bare Mo(110), Mo(CO)6 adsorbed on a full inhibitor layer of 2,2,6,6-tetramethyl-3,5-heptanedione (enol) (bound by Hthd → C11H19O2* + ½ H2; 1.3 per nm²), less one molecule per cell,, 1.54 nm² cell / r2SCAN+rVV10 (remark: not checked against measurements; the adsorbed molecule has taken so much charge that it has all but reacted) / adsorption energy for molecular (undissociated) adsorption, negative if favorable: -5.40 eV